Calculated properties

Within harmonic transition-state theory on rev-vdW-DF2, the reaction AlH(N(CH3)3)* → AlH* + N(CH3)3* on Al-terminated D023-ZrAl3(110) (remark: this method missed its lab check on barriers) is found to have a log10(kf/s⁻¹) at 200 °C of 6.9, a log10(kf/s⁻¹) at 300 °C of 8.1, a log10(kf/s⁻¹) at 400 °C of 8.9 and a base-10 logarithm of the per-site reverse rate constant in s⁻¹ at 300 °C and unit coverages of 6.9. HCOOH* → HCO* + OH* on CO-precovered Rh(211) (9.4 CO/nm²) (cell cross-section 1.07 nm^2) was studied in harmonic transition-state theory on optB88-vdW//rev-vdW-DF2 (remark: the same calculation in rev-vdW-DF2 missed its lab check on clean surfaces' barriers), where its log10(kf/s⁻¹) at 200 °C equals -7.6, its log10(kf/s⁻¹) at 300 °C equals -4.1, its log10(kf/s⁻¹) at 400 °C equals -1.7, its base-10 logarithm of the per-site reverse rate constant in s⁻¹ at 300 °C and unit coverages equals 1.5 and its log₁₀ of the reaction probability per gas-surface collision at 300 °C, without blocking by the layer equals -14.4.